Calculated properties

Task: estimate the r2SCAN+rVV10 + harmonic transition-state theory on rescaled r2SCAN geometries and vibrations result for diffusion of interstitial boron in iridium (space group Fm-3m) (under 1 bar each of B2H6 and H2, as if the solution stayed dilute and no compound formed) (remark: the same calculation in r2SCAN missed its lab check on diffusivities; beyond the dilute limit, so only a formal value).
Answer: log10 P (permeability in atoms/m/s, T = 400 °C) 3.5 and log10 P (permeability in atoms/m/s, T = 800 °C) 12.7

Q: What does optB86b-vdW on r2SCAN geometries give for Au on Hf's site in HfN (space group Fm-3m) (rich limits set by the pure elements or spontaneous vacancies, ignoring other compounds) (remark: not checked against measurements)?
A: The solution energy of Au under Hf-rich conditions, relative to bulk Au is 5.68 eV and the solution energy of Au under N-rich conditions, relative to bulk Au is 4.03 eV.

Q: What does optB88-vdW on rev-vdW-DF2 geometries give for an ordered monolayer of the thiol C12H10S (R-SH → RS* + H*, R = biphenyl-4-yl, H* on a surface anion) on clean TiO2 anatase (101) (5.17 molecules per nm², 2 per cell) (remark: not checked against measurements)?
A: The energy of reaction per attached molecule starting from the unfunctionalised substrate and the gas (negative if downhill) is -1.18 eV.

Q: What does DFT-r2SCAN give for an O vacancy with added F near the interface of orthorhombic Hf0.5Zr0.5O2(100) on amorphous SiO2 (0.7 Å into the orthorhombic Hf0.5Zr0.5O2 from interface 1) (remark: one site in one model; shallow levels aren't counted)?
A: The stable charge across the gap of orthorhombic Hf0.5Zr0.5O2 is 1 e.

Q: What does transition-state theory on r2SCAN+rVV10 give for tetrakis(dimethylamido)hafnium adsorbed on a full inhibitor layer of ethanol (bound by EtOH + OH* → C2H5O* + H2O; 5.6 per nm²) on Cu2O(100) with a bridging OH density of 5.6 nm⁻², as a model of the native oxide on Cu (1.43 nm² cell, gas at 10 Pa) (remark: not checked against measurements; with estimated vibrations)?
A: The log10 of the fractional coverage of physisorbed or chemisorbed intact molecules in equilibrium with the gas at 250 °C, not counting reactions is -10.4.

Task: estimate the transition-state theory on ωB97M-V//r2SCAN+rVV10 with a CCSD(T) cluster correction result for the etch step (*Si)SiH(OH)2 + H2O(g) → *SiH + SiH(OH)3(g) (H2O breaking the last Si-Si back bond) on Si(111) with a full layer of H, one on each top Si atom (1.15 nm² cell) (remark: r2SCAN+rVV10 missed its lab check on barriers).
Answer: log10 of the rate per vacant site in s⁻¹ for barrier crossing from the gas phase, 1 Torr and 25 °C -16.5, log10 of the rate per vacant site in s⁻¹ for barrier crossing from the gas phase, 1 Torr and 250 °C -8.6, log10 of the rate per vacant site in s⁻¹ for barrier crossing from the gas phase, 1 Torr and 600 °C -4.2, log10 k_ads→TS (s⁻¹) at 25 °C, adsorbed state as reactant -11.6, log10 k_ads→TS (s⁻¹) at 250 °C, adsorbed state as reactant -1.5 and log10 k_ads→TS (s⁻¹) at 600 °C, adsorbed state as reactant 3.9

Task: estimate the r2SCAN+rVV10 result for a free-standing (100) film of 6 cation layers cut from θ (C2/m) Al2O3 (indexed on a 11.8 × 2.9 × 5.6 Å cell, 2×1 cell, with 1 NH3 taken up on each face per 33 Å² cell) (remark: not checked against measurements).
Answer: ECN of cation layer 1 from each surface, averaged over the two sides 4.7, ECN of cation layer 2 from each surface, averaged over the two sides 4.9 and ECN of cation layer 3 from each surface, averaged over the two sides 4.9

Task: estimate the harmonic transition-state theory on r2SCAN+rVV10//rev-vdW-DF2 result for the reaction Ni(iPr-dad)* → Ni* + iPr-dad* on Ni/Si-terminated NiSi(111) (iPr-dad: 1,4-diisopropyl-1,4-diazabutadiene) (remark: the same calculation in rev-vdW-DF2 missed its lab check on barriers; the surface itself rearranges; the barrier may be too low, as DFT didn't follow the whole path; the barrier may be far too high, as the path may not begin at the reactant's lowest pose).
Answer: log10 of the reverse rate constant in s⁻¹ at 300 °C, per site at unit coverages -1.6